First-principles data

With r²SCAN, we obtain for La2MnNiSi4 in Amm2 an average La Bader charge of 1.44 e, an average Mn Bader charge of 0.37 e, an average Ni Bader charge of -0.44 e and an average Si Bader charge of -0.70 e.
Calculations on Pd$_4$Ti$_3$ in #148 with r²SCAN yield an average Ti Bader charge of 1.51 e and an average Pd Bader charge of -1.13 e.
With r2SCAN+rVV10, we obtain for Cs$_2$PbSb$_2$Sr in #72 an average Cs Bader charge of 0.70 e, an average Sr Bader charge of 1.33 e, an average Pb Bader charge of 0.22 e and an average Sb Bader charge of -1.47 e.
Calculations on MnP-type PW with r²SCAN yield an average W Bader charge of 0.92 e and an average P Bader charge of -0.92 e.
With r2SCAN+U, we obtain for LiNiSi4O10 in P2/c an average Li Bader charge of 0.90 e, an average Ni Bader charge of 1.62 e, an average Si Bader charge of 3.36 e and an average O Bader charge of -1.60 e.
Calculations on Ca5Pd6Sn6 in Im-3m with r²SCAN yield an average Ca Bader charge of 1.41 e, an average Pd Bader charge of -0.80 e and an average Sn Bader charge of -0.37 e.
With r²SCAN, we obtain for Dion–Jacobson NdO$_7$RbTa$_2$ in #123 an average Rb Bader charge of 0.90 e, an average Nd Bader charge of 2.26 e, an average Ta Bader charge of 2.98 e and an average O Bader charge of -1.30 e.
Calculations on F$_8$I$_2$Pb$_5$ in #160 with r2SCAN+rVV10 yield an average Pb Bader charge of 1.51 e, an average I Bader charge of -0.58 e and an average F Bader charge of -0.80 e.
Calculations on RuP2O7 in P-1 with r²SCAN yield an average Ru Bader charge of 2.07 e, an average P Bader charge of 3.88 e and an average O Bader charge of -1.41 e.
With r2SCAN+rVV10, we obtain for Ge$_2$P$_2$Se$_6$ in #7 an average Ge Bader charge of 0.75 e, an average P Bader charge of 0.42 e and an average Se Bader charge of -0.39 e.
With r²SCAN, we obtain for GaNi$_5$Pt$_2$Si$_2$ in #127 an average Ni Bader charge of -0.09 e, an average Pt Bader charge of -0.91 e, an average Ga Bader charge of 0.49 e and an average Si Bader charge of 0.90 e.
With r²SCAN, we obtain for Ca$_6$InO$_8$ in #225 an average Ca Bader charge of 1.55 e, an average In Bader charge of 1.85 e and an average O Bader charge of -1.39 e.